a free-standing (101) film of 6 cation layers cut from tetragonal (P42/nmc) HfO2 (indexed on a 3.6 × 3.6 × 5.2 Å cell, with 2 H2O taken up on each face per 45 Å² cell) was studied in r2SCAN+rVV10 (remark: not checked against measurements; sensitive to the arrangement of H), where its ⟨M–O⟩ bond length of 3-coordinated O at the lower-vacuum-level termination equals 2.11 angstrom, its average Bader charge of 3-fold cation-coordinated oxygen at the lower-vacuum-level surface equals -1.32 e, its ⟨M–O⟩ bond length of 4-coordinated O at the lower-vacuum-level termination equals 2.18 angstrom, its average Bader charge of 4-fold cation-coordinated oxygen at the lower-vacuum-level surface equals -1.35 e, its mean bond distance of OH attached to 1 cation on the side with the lower vacuum level equals 2.04 angstrom and its mean QTAIM charge of OH bonded to 1 cation at the surface with the lower vacuum energy level equals -0.65 e.
Within r2SCAN+rVV10, a free-standing (001) film of 6 cation layers cut from monoclinic (P21/c) Hf0.5Zr0.5O2 (Hf and Zr in alternate planes, with 2 NH3 taken up on each face per 27 Å² cell) (remark: not checked against measurements; sensitive to the arrangement of H) is found to have a mean M–(μ_3-O) bond distance on the face with the higher vacuum energy level of 2.11 angstrom, a mean QTAIM charge of O coordinated by 3 cations at the surface with the higher vacuum level of -1.31 e, a mean d(cation–OH) for OH bonded to 2 cations on the face with higher E_vac of 2.15 angstrom and a mean QTAIM charge of OH bonded to 2 cations at the surface with the higher vacuum energy level of -0.72 e.
an isolated slab with 6 metal-atom layers built from bulk P21/c ZrO2 in the (010) orientation (with 2 NH3 taken up on each face per 27 Å² cell) was studied in r2SCAN+rVV10 (remark: not checked against measurements), where its ⟨M–O⟩ bond length of 3-coordinated surface O atoms equals 2.14 angstrom, its mean Bader charge q_B of μ_3-O at the surface equals -1.33 e, its average M–OH bond length for surface OH coordinated to 2 cations equals 2.21 angstrom and its mean QTAIM charge of surface OH with 2 nearest-neighbour cations equals -0.73 e.